Simulation summary

first intermediate in the aqueous cleavage of the Si-N bond of Si(NH2)3-NHSiH3 (a cluster model of silicon nitride) by water (helped by F⁻), 3 further explicit waters, etchant at 1 mol/L, associative path; at this point: adduct
functional: ωB97M-V/SMD//B3LYP-D4
Si–N(leaving group) Wiberg bond index: 0.74
q_IAO(central Si): 1.71 e
partial charge on the leaving nitrogen from intrinsic atomic orbital analysis: -1.17 e
Wiberg bond order of the new Si–O bond: 0.60

third transition state in the aqueous cleavage of the Si-N bond of Si(NHSiH3)(OSiH3)(OH)-NHSiH3 (a cluster model of silicon oxynitride) by HF2⁻, 3 further explicit waters, etchant at 1 mol/L, associative path; at this point: Si-N breaks
functional: ωB97M-V/SMD//B3LYP-D4
Si–N(leaving group) Wiberg bond index: 0.17
q_IAO(central Si): 1.88 e
partial charge on the leaving nitrogen from intrinsic atomic orbital analysis: -0.99 e